Calculated properties

(Al, Ta)-codoped t-ZrO2 (P42/nmc) with dopants on 12.5% and 12.5% of cation sites, respectively, no applied stress, one SQS realization with cell contents Zr24Al4Ta4O64
functional: r²SCAN+rVV10
remark: the tetragonal cell is distorted, and is tetragonal only on average; the cell is held, and may deform if free
effective polar phonon frequency: 225 cm-1

monoclinic HfO2 (space group P21/c), interstitial Fe
functional: DFT-HSE06
remark: a lower state may be missing; a charge may not be stable; the carriers may be the host's own; this method missed its lab check
highest stable charge: 4 e

α-quartz SiO2 (space group P3221), Al on Si's site next to S on O's site, charge -1, atom: S with 1 Si at 2.03 Å and 1 Al at 2.21 Å, part of the defect
functional: PBEsol ΔSCF on r²SCAN geometries
remark: such values missed their lab check, which had only other elements
core-level S 2p binding-energy shift (relative to S on O's site at charge 0): -1.73 eV

*NH3 → *NH2 + *H on C2H5*-precovered Ru(10-15), 5.9 C2H5* nm⁻², 1.35 nm² of surface per periodic cell
functional: harmonic transition-state theory on optB88-vdW//rev-vdW-DF2
remark: the same calculation in rev-vdW-DF2 missed its lab check on clean surfaces' barriers; the layer has a lower arrangement that the search missed; the layer rearranges into a higher form than its reference, and a lower one may exist; the search may have missed a lower arrangement of the layer; any barrier to entering the layer is left out
log10 of the reaction probability per collision from the gas (300 °C, if the layer doesn't block it): -4.2

amorphous indium gallium zinc oxide with an atomic ratio of In:Ga:Zn = 2:1:1, O atom (bonded to 1 In and 2 Ga; 3.75 Å from the defect) at an O vacancy holding two H (charge +2; as one H on metal and a hydroxyl; the missing O was bonded to 3 In; nearest metals In at 1.9 Å, In at 2.1 Å, In at 2.3 Å, In at 3.1 Å and Ga at 3.3 Å)
functional: DFT-r2SCAN
remark: not checked against measurements; a learned potential made the glass; without the cell's charged background, about 0.2 eV higher per unit of positive charge; with the core hole its sign may differ
initial-state O 1s binding-energy shift (relative to its element's mean in the defect-free film): 0.17 eV
initial-state O 1s binding-energy shift (relative to the same atom without the defect): 0.12 eV

hexagonal C1 Si1 (space group P6_3mc, hexagonal), B_C at a 90° C-core Shockley partial on the (0001) basal plane, 4H polytype, Burgers vector 1/3⟨1-100⟩, line along ⟨11-20⟩, glide plane (0001), core structure: glide set, with the single-period reconstruction, one defect per 12.3 Å of line
functional: DFT-r2SCAN
remark: this method missed its lab check in Si
binding energy to the dislocation (positive if they attract, Fermi level 0.51 eV above the valence band): 1.70 eV
binding energy to the dislocation (positive if they attract, Fermi level 2.07 eV above the valence band): 1.11 eV

zinc-blende AlP, zirconium-on-aluminum substitution
functional: DD-RSH-CAM
distance from the Zr atom to its nearest neighbour, P (charge +1): 2.49 Å
displacement of the Zr atom from the lattice site (charge +1): 0.12 Å

the reaction AlH2F* → AlHF* + H* on Al-terminated γ-TiAl(110)
functional: optB88-vdW//rev-vdW-DF2
remark: the same calculation in rev-vdW-DF2 missed its lab check
energy of the transition state relative to the gas-phase reactant: -1.74 eV

interstitial H2 in a-InGaZnO with In:Ga:Zn = 1:2:1, mean over near-void sites
functional: DFT-r2SCAN
remark: a learned potential made the glass; not checked against measurements
lowest single-hop barrier (charge 0, from H2 to one H on metal and a hydroxyl): 0.54 eV
lowest single-hop barrier (charge 0, H2 moves to another place): 0.96 eV

W(110) at a terrace loading of 3.5 F/nm², etch step *WOF + *F → WOF2(g) (the W is an adatom, and takes F from the terrace), simulation cell with a 1.13 nm² cross-section parallel to the surface
functional: rev-vdW-DF2//r²SCAN+rVV10
remark: not checked against measurements
reaction energy (to the adsorbed products, before desorption): 0.51 eV

amorphous InGaZnO4, O atom (bonded to 1 In and 2 Ga; to 2 In and 1 Ga without the defect; 2.94 Å from the defect) at interstitial H (charge -1; as a hydroxyl; nearest metals Ga at 2.5 Å, Ga at 2.7 Å, In at 2.7 Å, Zn at 2.7 Å and Ga at 2.8 Å)
functional: DFT-r2SCAN
remark: not checked against measurements; a learned potential made the glass; it may ionize in a larger cell; metals trap two of the electrons, and in HSE06 such forms are almost never as stable as charge +1; includes a lasting rearrangement of the glass; without the cell's charged background, about 0.2 eV higher per unit of positive charge; with the core hole its sign may differ
initial-state O 1s binding-energy shift (relative to its element's mean in the defect-free film): 0.28 eV
initial-state O 1s binding-energy shift (relative to the same atom without the defect): 0.86 eV

cubic Ce1 O2 (space group Fm-3m, cubic), (111) cleavage, C1 (fluorite) structure, split across an interplanar gap of 1.57 Å, exposing oxygen on each side
functional: DFT-r2SCAN
density of broken bonds: 39.0 per nm²
longitudinal elastic stiffness along the plane's normal: 264 GPa

an isolated pair of neutral V and Ba atoms, lowest electronic state found, classical scattering by the repulsive part of the potential, Ba striking V at rest, by laboratory energy
functional: scalar-relativistic r²SCAN
remark: not checked against measurements
nuclear stopping cross section (at 370 eV): 667 eV Å²
nuclear stopping cross section (at 1109 eV): 1240 eV Å²
nuclear stopping cross section (at 3696 eV): 2170 eV Å²
nuclear stopping cross section (at 11087 eV): 3390 eV Å²

RuAl (space group Pm-3m), step along [001] on the (110) surface, unreconstructed, one layer high, from the vicinal (320) surface with terraces 10.5 Å wide, second lowest-energy edge termination in PBEsol at midway chemical potentials, whose least coordinated atom is Ru with 8 neighbours, with 0.5 fewer Al atoms per period than the crystal and its terraces would have
functional: RPBE on rescaled PBEsol geometries
remark: the same calculation in r2SCAN+rVV10 missed its lab check; the unreconstructed terrace may be unstable against steps
step formation energy per period (chemical potentials midway between the pure elements' limits): 1143 meV
step formation energy per length (chemical potentials midway between the pure elements' limits): 378.5 meV/Å
step formation energy per period (Ru-rich, at pure Ru's chemical potential): 828 meV
step formation energy per period (Al-rich, at pure Al's chemical potential): 1458 meV

a-Si3N4 slab terminated by NH2 (4.3 nm⁻²) and NH (4.3 nm⁻²), reaction [C5H9O2]* + Mo(CO)6 → [C5H9O2]Mo(CO)5* + CO at a full inhibitor layer of pivalic acid (bound by tBuCOOH + NH2* → C5H9O2* + NH3; 3.4 per nm²), cell footprint 1.16 nm²
functional: rev-vdW-DF2//r²SCAN+rVV10
remark: not checked against measurements; from a constrained structure, not a true saddle; its edge-sharing tetrahedra may be unusually reactive; one patch of a glass that a learned potential made; the slab has a lower form
transition-state energy (relative to the separated reactants): 1.59 eV
activation barrier (from the adsorbed state): 1.90 eV

the reaction SiCl3F* → SiCl2F* + Cl* on Si-terminated Mo5Si3(110)
functional: RPBE//rev-vdW-DF2
energy of the transition state relative to the gas-phase reactant: 1.04 eV

diamond cubic Si (space group Fd-3m), vanadium (V, which isn't a vacancy) on Si's site, charge 0, spin 1/2, about D2d symmetry, nucleus: Si with 4 Si at 2.35 to 2.36 Å, 3.88 Å from the atom with the most spin, mean of 8 alike
functional: DFT-HSE06
remark: the ground state is unsure; sensitive to the k-mesh; the isotropic part lacks core polarization
principal ²⁹Si hyperfine value (smallest in size): -12.0 MHz
principal ²⁹Si hyperfine value (middle in size): -12.5 MHz
principal ²⁹Si hyperfine value (largest in size): -12.8 MHz

rutile TiO2 with 1 Al for Ti and 1 F for O in 8 formula units, lowest arrangement found, (101) film clamped to the lattice of MoO2, space group P1, the ideal rutile cell's axes
functional: DFT-PBEsol
remark: the same calculation in PBEsol on the r2SCAN+rVV10 structure missed its lab check; for one orientation of the dopants
optical permittivity along a: 5.54
optical permittivity along b: 5.77
optical permittivity along c: 7.08

AlN(10-10), with one NH2 on each top Al and one H on each top N, band of the bend of NH bonded to Al and Si (mixed with the Al-N stretch of NH bonded to Al and Si; symmetric Si-C stretch of CH3 bonded to Si; the lower in wavenumber of 2 such; one mode per cell) at the reacting site after the step N-H* + SiMe3(NMe2) → N-SiMe3* + HNMe2, 0.9 nm² cell
functional: r²SCAN+rVV10
remark: the product may have lower forms; less sure, as it couples to atoms that were held
share of the named motion in the band: 26 %

Mo(110) with half a monolayer of O adsorbed at three-fold hollows in a (2×1) pattern, Ta atom (in Cl4Ta; bonded to 4 Cl, and to 2 O of the surface) of reacted TaCl5 (split into Cl4Ta (on Mo and O) and Cl (on Mo)), adsorbate coverage of 0.89 per nm²
functional: r²SCAN on r²SCAN+rVV10 geometries
remark: other products may be lower
Bader charge of Ta (ground state): 2.40 e
Bader charge of Ta (with the core hole, counting its charge): 1.94 e
adsorbate's gain of Bader electrons with the core hole (which overstates the charge transfer): 1.20

cubic Co1 Si2 (space group Fm-3m, cubic), (331) surface, outer planes as cut: Si/Si/Co/Si at depths of 0.0/0.6/0.9/1.2 Å
functional: r²SCAN+rVV10//rev-vdW-DF2
remark: not checked against measurements
surface energy (at mid-range chemical potentials): 2.37 J/m2

bare TiN(100) versus amorphous SiO2 with 4.1 OH per nm², initial uptake of (1-ethyl-1,4-cyclohexadiene)(ethylbenzene)ruthenium after the inhibitor aniline (100 Pa; a layer with a one-molecule gap in each cell wherever it stays), precursor at 10 Pa
functional: transition-state theory on rev-vdW-DF2//r²SCAN+rVV10 (no better than guessing on published processes)
remark: this method missed its lab check on sticking probabilities; first steps on ideal surfaces, not a film's selectivity; one patch of a glass that a learned potential made; the limits are for a further step that takes 1 s or no time; the reference surface relaxed to a lower form; the slab has a lower form; this approach missed its lab check on selectivity; uptake on SiO2 is rough; uptake on TiN(100) is rough
lower limit of log10 of the uptake rate on TiN(100) over that on SiO2 (150 °C): -27.7
lower limit of log10 of the uptake rate on TiN(100) over that on SiO2 (250 °C): -22.4
lower limit of log10 of the uptake rate on TiN(100) over that on SiO2 (350 °C): -18.6
upper limit of log10 of the uptake rate on TiN(100) over that on SiO2 (150 °C): -21.6
upper limit of log10 of the uptake rate on TiN(100) over that on SiO2 (250 °C): -14.6
upper limit of log10 of the uptake rate on TiN(100) over that on SiO2 (350 °C): -11.4

bcc W(110) / 1 atomic plane of bcc Ta(110) / bcc W(110) junction, listed bottom to top, strain ≤ 2.7%, close-packed rows parallel
functional: DFT-r2SCAN
remark: an idealized interface
interlayer spacing (between the lower W and the Ta): 2.29 Å
shortest W-Ta distance (between the lower W and the Ta): 2.80 Å

alpha-Al2O3, nickel-on-aluminum substitution, q = +1, defect density 1×10²⁰ cm⁻³, without phonon-carrier scattering
functional: HSE06 (partly with r²SCAN force constants) + T-matrix and Boltzmann transport
remark: the same calculation in r2SCAN missed its lab check on dopants that give free carriers; the defect's scattering is probably a little low
mean phonon-defect scattering rate (2 THz): 0.21 ns⁻¹
mean phonon-defect scattering rate (3 THz): 1.2 ns⁻¹
mean phonon-defect scattering rate (4 THz): 4.5 ns⁻¹
mean phonon-defect scattering rate (6 THz): 36 ns⁻¹
mean phonon-defect scattering rate (8 THz): 59 ns⁻¹
mean phonon-defect scattering rate (12 THz): 68 ns⁻¹

single Ir atom on free-standing monolayer 1H-TaS2 with one S of the top layer substituted by O
functional: r²SCAN+rVV10 on rev-vdW-DF2 geometries
remark: not checked against measurements; noisy, as this method makes the sheet falsely magnetic
barrier to pass through the sheet from its deepest site: 3.46 eV

MFM capacitor at V = 0 (film: Pca21 Hf0.5Zr0.5O2 (001), both electrodes: TaN (111) with Ta termination), d = 8 cation planes, ordered cation sublattice, B1-phase TaN strained to be commensurate with the film, one domain, abrupt junctions, P referred to the cubic fluorite parent phase
functional: r²SCAN+rVV10
remark: not checked against measurements
lower principal strain of the electrode to fit the film (positive if tensile): -2.6 %
higher principal strain of the electrode to fit the film (positive if tensile): -2.4 %

rutile TiO2 (space group P42/mnm), interstitial W
functional: DD-RSH-CAM
remark: a lower state may be missing; the guest may have taken a host atom's site; spin-orbit coupling matters here, and is left out; less sure for a partly filled d or f shell; an unsure finite-size correction; this method missed its lab check
transition level above valence band (+6/+4): 3.28 eV
transition level below conduction band (+6/+4): 0.79 eV

amorphous indium-gallium oxide (1:1 In:Ga), In atom (bonded to 5 O; 3.37 Å from the defect) at interstitial H (charge -1; as a hydroxyl; nearest metals Ga at 2.3 Å, In at 2.5 Å, In at 2.8 Å, In at 3.1 Å and In at 3.4 Å)
functional: DFT-r2SCAN
remark: such values missed their lab check, which had only other elements; a learned potential made the glass; metals trap two of the electrons, and in HSE06 such forms are almost never as stable as charge +1; includes a lasting rearrangement of the glass
quadrupole coupling C_Q of ¹¹⁵In: 213 MHz
field-gradient asymmetry η: 0.54

formation of MoN(CO)* and CO* from MoN(CO)2* on the Mo/N-terminated (001) facet of β-phase Mo2N
functional: optB88-vdW//rev-vdW-DF2
remark: the same calculation in rev-vdW-DF2 missed its lab check; the barrier may be far too high, as the path may not begin at the reactant's lowest pose; the saddle is mainly another motion than the bond's breaking
activation barrier from the adsorbed reactant: 0.67 eV

In1 P1, zirconium-on-indium substitution, charge state +1
functional: DFT-r2SCAN
on-site force constant of Zr (in any direction): 12.9 eV/Å²

reaction of the H2PO4⁻ anion with Si(OH)3–OSiH3 (model compound for SiO2) that cleaves the Si–O linkage in water, 3 extra explicit H2O, [etchant] = 1 M, associative pathway
functional: LC-ωPBE-D3(BJ)/SMD//B3LYP-D4
remark: this method missed its lab check
Gibbs energy of the reactant complex relative to the separated reactants (25 °C): 5.7 kJ/mol
Gibbs energy of the first transition state relative to the separated reactants (Si-O forms, 25 °C): 36.0 kJ/mol
Gibbs energy of the first intermediate relative to the separated reactants (adduct, 25 °C): 32.6 kJ/mol
Gibbs energy of the second transition state relative to the separated reactants (H transfer, 25 °C): 57.7 kJ/mol
Gibbs energy of the second intermediate relative to the separated reactants (adduct, 25 °C): 59.9 kJ/mol
Gibbs energy of the product complex relative to the separated reactants (25 °C): 14.1 kJ/mol

amorphous indium gallium zinc oxide with an atomic ratio of In:Ga:Zn = 3:1:2, O atom (of a hydroxyl; neighbours In at 2.21 Å (which has 6 O), In at 2.21 Å (5 O), In at 2.21 Å (6 O); H at 0.999 Å; 1.0 Å from the defect) at interstitial H (charge +1; as a hydroxyl; nearest metals Ga at 2.4 Å, In at 2.6 Å, In at 2.6 Å, Zn at 2.7 Å and In at 2.8 Å)
functional: DFT-r2SCAN
remark: not checked against measurements; a learned potential made the glass; without the cell's charged background, about 0.2 eV higher per unit of positive charge; with the core hole its sign may differ
initial-state O 1s binding-energy shift (relative to its element's mean in the defect-free film): 0.61 eV
initial-state O 1s binding-energy shift (relative to the same atom without the defect): 1.46 eV